DFT results

At the RPBE//rev-vdW-DF2 level, the reaction Mo(PF3)6* → Mo(PF3)5* + PF3* on Mo(110) precovered with 4.6 N per nm² (1.75 nm² cell) (remark: the layer rearranges into a higher form than its reference, and a lower one may exist; an adsorbed state may be short-lived; the search may have missed a lower arrangement of the layer; only an estimate, as no saddle converged) shows a reverse E<sub>a</sub> relative to isolated adsorbed products of 2.55 eV.

At the RPBE//rev-vdW-DF2 level, the reaction SiBr4* → SiBr3* + Br* on Si-terminated Mo3Si(110) precovered with 11.8 Si per nm² (1.35 nm² cell) (remark: the surface itself rearranges; the saddle is mainly another motion than the bond's breaking) shows a reverse E<sub>a</sub> relative to isolated adsorbed products of 1.42 eV.

According to r2SCAN+rVV10//rev-vdW-DF2, the reaction SiH<sub>3</sub>Cl* → SiH<sub>2</sub>Cl* + H* on Si-terminated PtSi(011) (axes b < a < c) precovered with 5.1 F per nm² (slab cell with a surface area of 1.58 nm²) (remark: the same calculation in rev-vdW-DF2 missed its lab check on clean surfaces' barriers; the surface itself rearranges; the layer rearranges into a higher form than its reference, and a lower one may exist; the products may have a lower form, or attract; the top lies below the separated reactants or products) has a reverse E<sub>a</sub> relative to isolated adsorbed products of -0.30 eV.